Mg-doped SiGe (F-43m, 6.25% of Ge sites substituted, 1.5×10²¹ cm⁻³), long-range-ordered alloy, regularly spaced neutral dopants, constrained to the pristine r2SCAN cell, no SO coupling; TASK on r²SCAN geometries (remark: not checked against measurements); L-valley offset from the conduction band edge in the undoped material 0.541 eV
O-doped SiGe (F-43m, 6.25% of Ge sites substituted, 1.5×10²¹ cm⁻³), ordered alloy, periodic array of neutral dopants, at the undoped r2SCAN lattice, site symmetry mm2, no spin-orbit coupling; HSE06 on r²SCAN geometries (remark: not checked against measurements; the host is distorted throughout the cell); L-valley offset from the conduction band edge in the undoped material 0.426 eV